Simulation summary

Rh4GeAs3 [Pm] by r2SCAN meta-GGA → magnetic moment 0.00 μ_B/atom
In6ReO12 [R-3] by r2SCAN meta-GGA → magnetic moment 0.00 μ_B/atom
ruthenium tetraphosphide [P2_1/c, monoclinic] by r2SCAN meta-GGA → magnetic moment 0.00 μ_B/atom
TaCuGe [Pnma] by r2SCAN meta-GGA → magnetic moment 0.00 μ_B/atom
InHf4C3 [P6_3/mmc, hexagonal] by r2SCAN meta-GGA → magnetic moment 0.00 μ_B/atom
InBa2 [Pnma, orthorhombic] by r2SCAN+rVV10 (remark: the magnetic order is undecided) → magnetic moment 0.11 μ_B/atom
CuY5S4 [I4/m, tetragonal] by HSE06 hybrid DFT → magnetic moment 0.00 μ_B/atom
Al8Fe4Lu [I4/mmm, tetragonal] by r2SCAN meta-GGA → magnetic moment 0.53 μ_B/atom
Ca3Ni2Sn7 [Cmmm] by GGA-PBEsol → magnetic moment 0.00 μ_B/atom
Zr3Al2N [P4132] by r2SCAN meta-GGA (remark: the magnetic order is undecided) → magnetic moment 0.09 μ_B/atom
GeSi7O16 [P3_121, trigonal] by r2SCAN meta-GGA → magnetic moment 0.00 μ_B/atom
Al2Mg2Se5 [P-3m1, trigonal] by rev-vdW-DF2 → magnetic moment 0.00 μ_B/atom
Ga5Ni [I4/mcm, tetragonal] by GGA-PBEsol → magnetic moment 0.00 μ_B/atom
Co2Si3 [P-4c2, tetragonal] by r2SCAN meta-GGA → magnetic moment 0.20 μ_B/atom
NbCu2KSe4 [Ama2, orthorhombic] by r2SCAN meta-GGA → magnetic moment 0.00 μ_B/atom
antiperovskite Lu3AlC [Pm-3m] by r2SCAN meta-GGA → magnetic moment 0.00 μ_B/atom
Ga4CdSb4S [Cm, monoclinic] by r2SCAN+rVV10 → magnetic moment 0.00 μ_B/atom
Cu3ScSe3 [R-3] by HSE06 hybrid DFT → magnetic moment 0.00 μ_B/atom
Mg3V2O8 [C2/m] by r2SCAN+rVV10 → magnetic moment 0.00 μ_B/atom
rhombohedral GeSe [R3m] by r2SCAN+D4 → magnetic moment 0.00 μ_B/atom
TiNi2Si [Fm-3m, cubic] by r2SCAN meta-GGA → magnetic moment 0.00 μ_B/atom
NaSbI4 [C2/m] by r2SCAN+rVV10 → magnetic moment 0.00 μ_B/atom
Sr3Al3NbSi2O14 [P321] by HSE06 hybrid DFT → magnetic moment 0.00 μ_B/atom
LuNaCl4 [Pbcn, orthorhombic] by HSE06 hybrid DFT → magnetic moment 0.00 μ_B/atom